Simulation summary

formula	symmetry	system	theory	remark	E_f [eV]
intermetallic PtPd4Cu4	I4/mmm, No. 139	neutral antisite platinum on the copper sublattice, 27-atom cell, from the pure elements	HSE	doubtful: it includes the strain energy of another functional's geometry	0.2
ScWCr4	F-43m	neutral Cr vacancy, 24-atom cell, from the pure elements	GGA-PBEsol	-	3.1
CdSnWO6	P42nm	neutral Cd vacancy, 36-atom cell, from the pure elements	r2SCAN+D3(BJ)-ATM	-	5.7
ZnN2H4Te	P21	neutral H vacancy (site 4 of 4), 32-atom cell, from the pure elements	HSE	-	1.8
intermetallic Ca8PdAu5	I-4, No. 82	neutral calcium self-interstitial, 28-atom cell, from the pure elements	r2SCAN+rVV10	doubtful: it includes the strain energy of another functional's geometry	1.1
intermetallic BaSrCa2Pt	P4/mmm, No. 123	neutral antisite calcium on the barium sublattice, 30-atom cell, from the pure elements	MACE-MPA-0 (machine-learned potential)	-	0.0
CaMnAsH	P4/nmm, No. 129	neutral vacancy on the calcium sublattice, 32-atom cell, from the pure elements	r²SCAN	-	4.1
palladium tin germanide (Pd5SnGe)	P4/mmm, No. 123	neutral antisite palladium on the tin sublattice, 28-atom cell, from the pure elements	r2SCAN+rVV10	doubtful: it includes the strain energy of another functional's geometry	2.2